Computed values

Q: What does DFT-r2SCAN give for an In atom (with a share of the trapped electrons; neighbours O at 2.10, 2.25, 2.25, 2.44 and 2.44 Å; nearest metal In at 2.78 Å; 3.85 Å from the defect) at interstitial H (charge -1; as a hydroxyl; nearest metals In at 2.7 Å, In at 2.7 Å, In at 2.9 Å, In at 3.3 Å and In at 3.3 Å) in amorphous indium zinc oxide with an atomic In:Zn ratio of 5:1 (remark: such values missed their lab check, which had only other elements; a learned potential made the glass; metals trap two of the electrons, and in HSE06 such forms are almost never as stable as charge +1; includes a lasting rearrangement of the glass)?
A: The indium-115 quadrupolar coupling C_Q is -269 MHz and the EFG asymmetry parameter η is 0.49.

Task: estimate the ωB97M-V/SMD//B3LYP-D4 result for the aqueous SiF$_{3}$-NHSi(CH$_{3}$)$_{3}$ + OH⁻ reaction (Si–N cleavage, SiCN cluster model) (3 added explicit waters, c(etchant) = 1 mol/L, associative path instead of the lowest path located) (remark: this method missed its lab check; ωB97M-V's Si-N barriers are far below those from measured etch rates).
Answer: Gibbs free energy barrier at 25 °C (largest rise from the reactants or any preceding minimum) 63.2 kJ/mol

Q: What does DFT-r2SCAN give for the (001) surface of TiGe2 in Fddd (C54 structure, axes b < a < c, 17.5 Å slab, cut between atomic planes 2.19 Å apart, with Ti and Ge outermost on both sides, reconstructed in a cell of 5.04 × 8.63 Å, for the Ge atom 0.77 Å below the outermost atom) (remark: the slab may have begun to change phase, so it may depend on the thickness)?
A: The net Bader charge is -0.23 e and the minimum Ge-Ge distance is 2.557 Å.

Q: What does DFT-PBEsol give for 16-formula-unit rock-salt MgO supercell with 1 Nb_Mg and 3 Li_Mg (lowest arrangement found, stress-free, space group Fmm2, pseudocubic axes a ≤ b ≤ c, single domain at 0 K and fixed strain) (remark: not checked against measurements; r2SCAN+rVV10 misses the rise in permittivity seen in real (Be,Mg)O films)?
A: The dielectric constant along c between fields of ±1 MV/cm is 14.2, the c-axis induced polarization at E = 1 MV/cm is 1.17 μC/cm² and the energy-storage density W at E = 1 MV/cm (E ∥ c) is 0.58 J/cm³.

Q: What does DD-PBE0 on HSE06 geometries give for the B-Al pair (BSi–AlSi) in β-silicon nitride in P6$_{3}$/m, no. 176 (charge -1, spin 1/2, about Cs symmetry, nucleus: N with 1 B at 1.59 Å and 2 Si at 1.73 Å, 2.58 Å from the atom with the most spin, mean of 2 alike)?
A: The isotropic hyperfine parameter A$_{iso}$ of ¹⁴N is 4.93 MHz, the axial part b of the ¹⁴N hyperfine interaction (A∥ = a$_{iso}$ + 2b) is 1.75 MHz, the ¹⁴N quadrupole coupling constant e²qQ/h is -2.59 MHz and the Voronoi spin population of the atom is 0.028 electrons.

Task: estimate the r2SCAN+rVV10 result for HfO$_{2}$ (polar orthorhombic, No. 29) doped with Mg and Nb on 6.25% and 12.5% of the cation sites respectively (fully relaxed, single Hf$_{26}$Nb$_{4}$Mg$_{2}$O$_{64}$ SQS) (remark: not checked against measurements).
Answer: a-axis lattice constant 5.220 Å, b-axis lattice parameter 4.990 Å and cell parameter c 5.028 Å

Task: estimate the DFT-r2SCAN result for substitutional Ru on a Ti site at the C54 TiSi$_{2}$(001)/bcc Ta(110) coincidence interface (substituting for Ti 3.4 Å from the interface plane, one solute atom per 1.18 nm², matched at 6:15 surface cells, rotated by 10.7°, Ta strained by 1.6% and 0.2%, with a the shortest axis and c the longest) (remark: not checked against measurements; an idealized interface, with no sites tried inside the Ta).
Answer: solute segregation energy, referenced to a substitutional site in bulk TiSi$_{2}$ (negative values favour segregation) -0.46 eV

Task: estimate the PBE0-D3(BJ)//ωB97X-D3(BJ) result for the gas-phase silylation HfI4 + SiHCl3 → Hf(SiCl3)I3 + HI (remark: not checked against measurements; the saddle lies below the separated products).
Answer: enthalpy of the singlet transition state relative to the separated reactants at 298 K 162.1 kJ/mol

Q: What does RPBE//rev-vdW-DF2 give for the dissociation step *(CH3)2NNH2 → *N(CH3)2 + *NH2 on Cl/Ir(111) with 7.8 Cl atoms per nm² already on the surface (1.03 nm² cell) (remark: the barrier may be too high, as the path starts above the reactants' lowest state; the saddle has no imaginary mode on a rigid slab; the layer rearranges into a higher form than its reference, and a lower one may exist; the search may have missed a lower arrangement of the layer; the reactant is unbound in this method, so this means little)?
A: The forward activation barrier from the adsorbed reactant is 1.59 eV.

Q: What does DD-PBE0 on HSE06 geometries give for the vacancy-W pair (VIn–WIn) in IGZO in P2/m, no. 10 (Ga and Zn ordered in rows, charge -1, spin 1/2, on the In site with 6 O at a mean 2.19 Å and the In site with 6 O at a mean 2.19 Å, about C1 symmetry, nucleus: O with 1 W at 2.03 Å, 1 Zn at 2.03 Å and 2 In at 2.21 to 2.27 Å, 2.03 Å from the atom with the most spin) (remark: sensitive to the k-mesh)?
A: The ¹⁷O isotropic hyperfine coupling constant is -1.28 MHz, the ¹⁷O dipolar hyperfine coupling T (A∥ = a$_{iso}$ + 2T) is -5.96 MHz, the electric quadrupole interaction constant eQV_zz/h of O-17 is -1.05 MHz and the Voronoi spin population of the atom is 0.049 electrons.

Q: What does ωB97M-V//ωB97X-D3(BJ) give for the gas-phase dissociation Sc(tBu)Cl2⁺ (rearranged) → ScCl2⁺ + tBu (remark: not checked against measurements)?
A: The fragmentation energy at 0 K is 2.09 eV.

Q: What does DD-RSH-CAM give for C replacing As (CAs) in ordered AlSb$_{0.5}$As$_{0.5}$ in P$\bar{4}$m2, no. 115 (chemically ordered alloy) (remark: spin-orbit coupling matters here, and is left out; may be too deep; this method missed its lab check)?
A: The ε(0/-) − E$_{v}$ is 0.16 eV and the E$_{c}$ − ε(0/-) is 1.27 eV.